Simulation summary

crystal, symmetry, case, method, remark, result
HfO2-on-silicon system with (001) substrate orientation, -, Hf atom (bonded to 7 O at 2.04 to 2.36 Å; 3.1 Å from the defect's centre; 3.0 Å into the amorphous HfO2 from the interface) at an O vacancy with added 2 H (charge 0; at the interface) in a stack, PBEsol ΔSCF on HSE06 geometries, atoms' shifts narrowly missed their lab check; one small model of the interface; the frozen core made Hf's shifts 21% too large in test molecules, "Hf 4f core-electron binding energy shift (ΔCEBE), zeroed at the interior average of the amorphous HfO2 film without the defect -0.14 eV; Hf 4f ΔBE (initial-state part, ref. mean BE inside a-HfO2 without the defect) -0.03 eV; final-state contribution to the Hf 4f core-level shift relative to the mean line inside defect-free amorphous HfO2 -0.11 eV"
alpha-Al2O3, R-3c, "Hf_{Al}-Y_{Al} complex, charge -1, atom: Hf with 6 O at 1.96 to 2.29 Å, part of the defect", r2SCAN ΔSCF, "such values missed their lab check, which had only other elements; the frozen core may make Hf's shifts 10 to 20% too large", Hf 4f core-level binding energy shift relative to substitutional Hf on the Al site in charge state +1 -3.26 eV; Hf 4f initial-state CLS vs. Hf_Al (q = +1) -2.69 eV; final-state component of the Hf 4f CLS (vs. Hf_Al with q = +1) -0.57 eV
monolayer MoS2 capped with amorphous HfO2, -, Hf atom (bonded to 6 O at 1.95 to 2.69 Å; 2.5 Å from the defect's centre; 2.5 Å into the amorphous HfO2 from the interface) at an O vacancy (charge +2; 1.1 Å into the amorphous HfO2 from the interface) in a stack, PBEsol ΔSCF on HSE06+D3(BJ) geometries, atoms' shifts narrowly missed their lab check; one small model of the interface; the defect has rebonded away from its first site; the frozen core made Hf's shifts 21% too large in test molecules, "defect-induced shift in the Hf 4f binding energy of the same atom 0.83 eV; Hf 4f core-level shift in the initial-state approximation, with respect to the same atom in the absence of the defect 0.87 eV; core-hole screening contribution to the Hf 4f shift with respect to the same atom in the absence of the defect -0.04 eV"
orthorhombic Hf0.5Zr0.5O2(100) on amorphous SiO2, -, Hf atom (bonded to 2 F at 1.93 to 2.08 Å and 5 O at 2.06 to 2.40 Å; bonded to the added F; 1.1 Å into the orthorhombic Hf0.5Zr0.5O2 from the interface) at an O vacancy with added 2 F (charge +1; spin moment 1 μB; at the interface) in a stack, HSE06 ΔSCF, atoms' shifts narrowly missed their lab check; one small model of the interface; the alloy is an ordered stand-in; the mean of any spin-split line; the frozen core made Hf's shifts 21% too large in test molecules, defect-induced shift in the Hf 4f binding energy of the same atom 0.38 eV
monoclinic HfO2, P21/c, "point defect Br_{O}, charge -1, on the O site with 3 Hf at 2.04 to 2.14 Å, atom: Hf with 6 O at 2.12 to 2.32 Å and 1 Br at 2.49 Å, 2.5 Å from the defect", r2SCAN ΔSCF, "such values missed their lab check, which had only other elements; the frozen core may make Hf's shifts 10 to 20% too large", Hf 4f core-level shift relative to the perfect crystal -2.14 eV; initial-state contribution to the Hf 4f core-level shift relative to the perfect crystal -1.09 eV; ΔE_B(Hf 4f) due to final-state effects (vs. the pristine host) -1.05 eV
Si(001) channel with La-doped HfO2/SiO2 as gate dielectric, -, Hf atom (bonded to 6 O at 1.96 to 2.44 Å; 4.1 Å into the amorphous HfO2 from the SiO2/HfO2 interface nearest the channel's lower face) in a stack, r2SCAN ΔSCF on HSE06 geometries, atoms' shifts narrowly missed their lab check; one small model of the interface; a final state kept from drawing electrons into an empty level; the frozen core made Hf's shifts 21% too large in test molecules, core-level shift (CLS) of Hf 4f from its mean binding energy at interior sites of the amorphous HfO2 0.10 eV
amorphous HfO2 on amorphous InGaZn4O7, -, Hf atom (bonded to 6 O at 1.92 to 2.41 Å; 2.5 Å from the defect's centre; 0.6 Å into the amorphous HfO2 from the interface) at an O vacancy with added NH (charge +6; 1.6 Å into the amorphous InGaZn4O7 from the interface) in a stack, r2SCAN ΔSCF on HSE06 geometries, atoms' shifts narrowly missed their lab check; one small model of the interface; includes a wider rearrangement of the stack; an unsure alignment; atoms move off their sites; the passivant doesn't stay bonded at the defect; the frozen core made Hf's shifts 21% too large in test molecules, defect-induced shift in the Hf 4f binding energy of the same atom 0.38 eV
amorphous SiO2 with a monoclinic HfO2(001) overlayer, -, Hf atom (bonded to 6 O at 2.02 to 2.81 Å; 3.1 Å from the defect's centre; 1.1 Å into the monoclinic HfO2 from the interface) at an O vacancy (charge -2; 3.4 Å into the monoclinic HfO2 from the interface) in a stack, r2SCAN ΔSCF on HSE06 geometries, atoms' shifts narrowly missed their lab check; one small model of the interface; the frozen core made Hf's shifts 21% too large in test molecules, Hf 4f BE shift vs. the mean BE inside defect-free m-HfO2 -1.47 eV
amorphous HfO2 capacitor with Ti3AlC(001) electrodes, -, Hf atom (bonded to 6 O at 2.03 to 2.29 Å and 1 Al at 3.33 Å; 4.0 Å from the defect's centre; 2.8 Å into the amorphous HfO2 from the electrode's outer plane) at C on O's site (0.4 Å outside the electrode's outer plane) in a stack, LAK ΔSCF on r2SCAN geometries, "atoms' shifts narrowly missed their lab check; one small model of the interface; includes a wider rearrangement of the stack; atoms move off their sites; the stack's own moments are left out; without the defect, a final state screened by an electron from the metal, up to 1 eV under the poorly screened one; a final state screened by an electron from the metal, up to 1 eV under the poorly screened one; the frozen core made Hf's shifts 21% too large in test molecules", defect-induced shift in the Hf 4f binding energy of the same atom -0.56 eV
monoclinic HfO2(010) between TiN(001) electrodes with 7.5 more O per nm², -, Hf atom (bonded to 7 O at 2.01 to 2.30 Å; 3.1 Å from the defect's centre; 3.1 Å into the monoclinic HfO2(010) from the electrode's outer plane) at interstitial H (2.1 Å into the monoclinic HfO2(010) from the electrode's outer plane) in a stack, LAK ΔSCF on r2SCAN geometries, atoms' shifts narrowly missed their lab check; one small model of the interface; the shift's zero is unsure by a few tenths of an eV; the frozen core made Hf's shifts 21% too large in test molecules, ΔE_B(Hf 4f) with respect to the mean E_B 3 to 5.5 Å from the metal in monoclinic HfO2(010) without the defect -0.02 eV
monoclinic Ga2O3, -, "Hf_{Ga}-O_{i} complex, charge -1, on the Ga site with 6 O at 1.94 to 2.07 Å, atom: Hf with 7 O at 2.04 to 2.31 Å, part of the defect", PBEsol ΔSCF on r2SCAN geometries, "such values missed their lab check, which had only other elements; the frozen core may make Hf's shifts 10 to 20% too large", Hf 4f core-level binding energy shift relative to substitutional Hf on the Ga site in charge state +1 -1.49 eV
monolayer WSe2 capped with amorphous HfO2, -, Hf atom (bonded to 6 O at 2.04 to 2.29 Å; 3.4 Å from the defect's centre; 5.1 Å into the amorphous HfO2 from the interface) at interstitial H (charge +1; 6.7 Å into the amorphous HfO2 from the interface) in a stack, r2SCAN ΔSCF on HSE06+D3(BJ) geometries, atoms' shifts narrowly missed their lab check; one small model of the interface; includes a wider rearrangement of the stack; the frozen core made Hf's shifts 21% too large in test molecules, defect-induced shift in the Hf 4f binding energy of the same atom 0.14 eV
W(110)/monoclinic HfO2(010)/W(110) with an excess of 5.6 O atoms nm⁻², -, Hf atom (bonded to 6 O at 2.02 to 2.34 Å and 1 C at 2.23 Å; bonded to the added C; 3.1 Å into the monoclinic HfO2(010) from the electrode's outer plane) at C on O's site (1.5 Å outside the electrode's outer plane) in a stack, LAK ΔSCF on r2SCAN geometries, "atoms' shifts narrowly missed their lab check; one small model of the interface; without the defect, a final state screened by an electron from the metal, up to 1 eV under the poorly screened one; the frozen core made Hf's shifts 21% too large in test molecules", defect-induced shift in the Hf 4f binding energy of the same atom -0.54 eV
ZrHfO4, Pc, "La_{Hf}-N_{O} complex, polar orthorhombic phase, Hf and Zr in alternate (001) planes, charge 0, on the O site with 2 Hf at 2.12 to 2.24 Å and 2 Zr at 2.15 to 2.26 Å, atom: Hf with 6 O at 2.00 to 2.24 Å and 1 N at 2.14 Å, 2.1 Å from the defect", PBEsol ΔSCF on r2SCAN geometries, "such values missed their lab check, which had only other elements; the frozen core may make Hf's shifts 10 to 20% too large", Hf 4f core-level shift relative to the perfect crystal -0.28 eV